DFT results

With r2SCAN, we obtain for Si on In's site in CuAu-I ordered InGaAs2 (P-4m2) (In and Ga in alternate (001) planes (the real alloy is mostly random), charge +1) (remark: such values missed their lab check, which had only other elements; one k-point can split like atoms by about 0.3 eV) an initial-state In 3d binding-energy shift from the perfect crystal (mean over 4 atoms 4.1 Å from the defect's centre) of 0.25 eV and an initial-state Ga 2p binding-energy shift from the perfect crystal (mean over 7 atoms 4.1 Å from the defect's centre) of 0.30 eV.
With r2SCAN, we obtain for an O-site vacancy in bixbyite In2O3 (Ia-3) (charge state 0) (remark: such values missed their lab check, which had only other elements; this charge is never the stable one in HSE06) an initial-state In 3d binding-energy shift from the perfect crystal (one atom 2.1 Å from the defect's centre) of 0.40 eV, an initial-state In 3d binding-energy shift from the perfect crystal (one atom 2.2 Å from the defect's centre) of 0.41 eV and an initial-state In 3d binding-energy shift from the perfect crystal (mean over 2 atoms 2.3 Å from the defect's centre) of 0.34 eV.